At the HSE06 hybrid DFT level, vacancy-compensated Gd-doped Pca2₁ ZrO2, Gd on 12.5% of cation sites and vacancies on 3.12% of O sites (zero external stress, random alloy modelled by one Zr28Gd4O62 SQS) (remark: not checked against measurements; a more distorted form of the stress-free polar phase is lower) shows a polycrystalline bulk modulus in the Hill approximation of 199 GPa and a GH of 89 GPa.

According to GGA-PBEsol, Hf0.5Zr0.5O2 in the polar orthorhombic Pca2_1 structure with Y replacing 6.25% and Sc replacing 6.25% of the cations, charge-balanced by vacancies on 3.12% of the O sites (zero external stress, random alloy modelled by one Hf14Zr14Y2Sc2O62 SQS) (remark: not checked against measurements; the polar phase is strongly distorted) has a polycrystalline bulk modulus in the Hill approximation of 184 GPa and a GH of 73 GPa.

According to r2SCAN+rVV10, polar orthorhombic (Pca21) Hf0.5Zr0.5O2 with Pb on 9.38% of the cation sites and compensating vacancies on 4.69% of the O sites (stress-free, one quasi-random Zr15Hf14Pb3O61 cell) (remark: not checked against measurements) has a polycrystalline bulk modulus in the Hill approximation of 168 GPa and a GH of 89 GPa.

At the GGA-PBEsol level, HfO2 (Pca2₁) doped with C at 6.25% of the cation sublattice (zero external stress, random alloy modelled by one Hf30C2O64 SQS) (remark: not checked against measurements) shows a polycrystalline bulk modulus in the Hill approximation of 202 GPa and a GH of 98 GPa.

According to r2SCAN+rVV10, Hf0.25Zr0.75O2 in the polar orthorhombic phase (space group Pca2_1, No. 29) with uncompensated V_O on 6.25% of O sites (zero external stress, random alloy modelled by one Zr24Hf8O60 SQS) (remark: not checked against measurements) has a polycrystalline bulk modulus in the Hill approximation of 198 GPa and a GH of 104 GPa.

According to r2SCAN+rVV10, the tetragonal polymorph of ZrO2 (P42/nmc) with 3.12% of its cation sites taken by La and 3.12% by Ta (zero external stress, random alloy modelled by one Zr30LaTaO64 SQS) (remark: not checked against measurements) has a polycrystalline bulk modulus in the Hill approximation of 180 GPa and a GH of 59 GPa.

According to r2SCAN+rVV10, monoclinic (P21/c) ZrO2 with Sm on 6.25% of the cation sites and compensating vacancies on 1.56% of the O sites (stress-free, one quasi-random Zr30Sm2O63 cell) (remark: not checked against measurements) has a polycrystalline bulk modulus in the Hill approximation of 178 GPa and a GH of 83 GPa.

According to DFT-LDA, polar orthorhombic (Pca21) HfO2 with Sc on 18.8% of the cation sites and compensating vacancies on 4.69% of the O sites (stress-free, one quasi-random Hf26Sc6O61 cell) (remark: not checked against measurements; the polar phase is strongly distorted; a more distorted form of the stress-free polar phase is lower) has a polycrystalline bulk modulus in the Hill approximation of 196 GPa and a GH of 85 GPa.